Calculated properties

PBEsol+DMFT at 600 K with a fixed double counting, paramagnetic predicts that Fe3Rh (P-6m2) has a PM-state E_gap (DMFT) of 0.0 eV, an effective mass enhancement from dynamical mean-field theory of 3.48, a linear specific-heat coefficient γ (DMFT, per f.u.) of 52.3 mJ/(mol K²), a maximum root-mean-square z component of the instantaneous local moment in DMFT of 2.45 μ_B and a DMFT long-time local moment along one axis in the paramagnetic state, maximum over sites of 1.80 μ_B.
r²SCAN+rVV10 predicts that CdSbAs (C2) has a calculated density of 6.11 g/cm3, a decomposition energy ΔEd (compound minus competing phases) of 28 meV per atom and a cohesion energy of 2.46 eV/atom.
DFT-r2SCAN gives Y2TiWO8 (C2) a calculated Eg of 3.3 eV.
r²SCAN+rVV10 gives the (110) surface of InGaN2 (I-42d) a specific surface energy of 1.9 J m-2.
DFT-r2SCAN predicts that CaNi2Ge2 (I4/mmm) has a pressure coefficient of the highest zone-center phonon frequency of 3.47 cm⁻¹ per GPa, a mode Grüneisen parameter γi for the highest zone-centre optical mode of 1.30, a pressure slope dν/dP of the highest-wavenumber Raman band of 3.81 cm⁻¹ per GPa, a minimum Grüneisen parameter of zone-center modes above 50 cm⁻¹ of 1.30, a bulk modulus B under hydrostatic conditions of 97 GPa and a frequency of the highest optical mode at q = 0 neglecting LO–TO splitting of 258 1/cm.
G₀W₀@HSE06 gives Fe3O4 (Cmcm) (start: HSE06) a G0W0 quasiparticle band gap with an HSE06 starting point of 1.33 eV, a G0W0/HSE06 lowest spin-allowed direct bandgap of 1.51 eV, a spin splitting of the conduction band edge (HSE06+G0W0) of 0.00 eV and a VBM exchange splitting ΔEex (G₀W₀/HSE06) of 0.00 eV.
DFT-r2SCAN predicts that a (301) slab of MnCuGa (Imma) has a specific surface energy of 1.3 J m-2.
DFT-r2SCAN gives HfTa2B4 (Immm) a total magnetic moment per atom of 0.0 μB/atom.